DFT results

crystal	space group	system	theory	remark	result
ScAl3N4	Cm	-	r²SCAN	-	ΔE_f -1.6 eV atom⁻¹
alpha-quartz SiO2	#154	nitrogen-sodium pair (N_O–Na_i)	HSE	the host may rearrange around N_O–Na_i(-2); some electrons of N_O–Na_i(-2) may be the host's own	total magnetic moment in charge state -2 0 μB
Ca2MnTa2O8	#15	(0 0 1) slab, top layer a half layer of O, then 2 O, O, Ca2MnTa2, O, 2 O, 2 O and 2 O, from the bulk band edges	HSE	-	electron affinity (EA) 2.1 eV
Mg2ZnS3	#9	zinc-on-sulfur antisite, lattice site 4a (0.38 0.08 0.13), growth environment most favourable for its incorporation	r2SCAN with HSE06 band edges	further charges may be stable	midgap formation energy 2.94 eV
Sr2Mg3Cu2	#12	(2 0 -1) slab, top layer a half layer of Sr, then Mg	r²SCAN	-	WF 2.5 eV
α-Zn2V2O7	-	vacancy on the zinc sublattice, growth conditions most conducive to defect formation	r2SCAN with HSE06 band edges	-	midgap formation energy 2.42 eV
Bi2OS2	C2/m	(100) surface, ending in S over Bi, from the bulk band edges	r2SCAN+rVV10	-	electron affinity (EA) 3.8 eV
MgNi2Sn	#225	(1 1 1) slab, top layer Mg, then Ni and, on the other side, top layer Ni, then Sn	r²SCAN	-	mean surface energy γ 1.37 J m-2; mean tensile surface stress averaged over in-plane directions 1.8 N/m
MgTa2Ir3Sb3	#9	germanium replacing antimony, Wyckoff position 4a (0.25, 0.25, 0.26)	r2SCAN with HSE06 band edges	-	(0/-1) CTL above the VBM 0.04 eV; (0/-1) CTL below the CBM 1.48 eV
MgTa2O6	#60	nitrogen replacing oxygen, 8d (0.24, 0.37, 0.42), at the defect's most favourable chemical potentials	r2SCAN with HSE06 band edges	-	formation energy at the VBM for charge state +3 -2.04 eV; formation energy at the VBM for charge state +2 -1.03 eV; formation energy at the VBM for charge state 0 2.24 eV; formation energy at the VBM for charge state -1 4.52 eV
Ni3Mo2O8(SeO3)	P-1	(010) surface, ending in Ni3O8 over 2 Mo, from the bulk band edges	r2SCAN+U	-	electron affinity (EA) 3.9 eV
CoMoTeO6	#18	neutral vacancy on the cobalt sublattice, Co-rich	r2SCAN+U+rVV10	-	formation energy E_f 4.8 eV